Task: estimate the harmonic transition-state theory on RPBE//rev-vdW-DF2 result for the reaction CH2CH* → CH2* + CH* on Al/Ir-terminated IrAl(110).
Answer: log10 of the forward rate constant in s⁻¹ (200 °C) -2.3, log10 of the forward rate constant in s⁻¹ (300 °C) 0.4, log10 of the forward rate constant in s⁻¹ (400 °C) 2.3 and log10 of the backward rate constant in s⁻¹ (300 °C, per site at unit coverages) 5.8

Task: estimate the r²SCAN+rVV10 result for Hf0.5Zr0.5O2:Gd (Pca2₁, 6.25% cation-site substitution, 1.56% of O sites vacant for charge balance) ((111) film, 0% biaxial strain, Hf15Zr15Gd2O63 SQS cell, homogeneous polarization switching with polar and spacer layers interchanged) (remark: not checked against measurements).
Answer: switching barrier 48.5 meV per formula unit, energy of the reversed state relative to the start, with the dopants left in place 18.7 meV per formula unit, spontaneous polarization (half the charge switched along c) 48.5 μC/cm² and spontaneous polarization (normal to the film) 28.2 μC/cm²

Q: What does transition-state theory on rev-vdW-DF2//r²SCAN+rVV10 give for the reaction GeH4(g) → GeH3* + H* (dissociative adsorption) at the two atoms of one dimer (bare Ge and bare Ge) on clean Si(001)-(2×1) surface with Ge as the topmost atomic layer (2.36 nm² simulation cell) (remark: r2SCAN+rVV10 missed its lab check on barriers)?
A: The log10 of the rate constant of crossing the barrier in s⁻¹ (from the adsorbed state, 800 °C) is 9.0.

Task: estimate the a collision-limit estimate on PBE0-D3(BJ) with Lindemann falloff result for the gas-phase reaction cyclo[CH2CHCHCH2CHCHCHCH] → cyclo[CH2CHCHCHCHCHCHCH] + H (remark: not checked against measurements).
Answer: log10 of an upper bound on the rate constant in s⁻¹ (300 °C, in 100 Pa of N2) -9.3

Task: estimate the harmonic transition-state theory on rev-vdW-DF2 result for Al(C2H5)3I(ads) → Al(C2H5)2I(ads) + C2H5(ads) on mixed-terminated (Al/Sc) Al3Sc(111) (remark: this method missed its lab check on barriers; an adsorbate has partly split; no saddle, as the path falls straight to the products).
Answer: log10 of the backward rate constant in s⁻¹ (300 °C, per site at unit coverages) 2.5

Task: estimate the rev-vdW-DF2 on r²SCAN+rVV10 geometries result for the reaction Al-O + HF → Al-F + H-O of one molecule with one Al-O bond in Al2O3 glass (lowest value found among bonds of this type) (remark: the same calculation in r2SCAN+rVV10 missed its lab check on reaction energies; a learned potential made the glass; the search is unsure in glasses with a metal; the attacked bond doesn't fully break).
Answer: reaction energy (from the free gas and the empty glass, negative if favourable) -1.37 eV

Q: What does r2SCAN give for a neutral Ta monovacancy in Ta4N3 in I4/mmm, tetragonal (chemically ordered alloy) (remark: not checked against measurements)?
A: The formation energy (against bulk Ta) is 0.65 eV.

Q: What does RPBE//r²SCAN+rVV10 give for the etch step (*Si)GeF3 + *Si-F → *Si + *Si + GeF4(g) (GeF4 leaving, with a neighbour's F; once the site has reacted with 2 F2; Ge in place of the reacting Si atom) on silicon (100)-(2×1) with a single fluorine on each dimer atom (in-plane supercell area: 1.18 nm2) (remark: r2SCAN+rVV10 missed its lab check on barriers)?
A: The activation barrier is 1.94 eV, the reverse barrier (from the adsorbed products) is 0.68 eV and the overall barrier (largest rise from any state to a later one, desorption included) is 1.94 eV.